| crystal | space group | case | method | remark | result |
|---|---|---|---|---|---|
| SnSi5 | P3m1 | neutral V_Si center (site 1 of 5), supercell of 24 atoms | PBEsol | - | average displacement of first-nearest-neighbor atoms away from the defect site -0.363 Å; maximum host-atom displacement 0.883 Å |
| BaCa2NSb | P4/mmm | - | PW91 | doubtful: it includes the strain energy of another functional's geometry | E_f -0.9 eV/atom |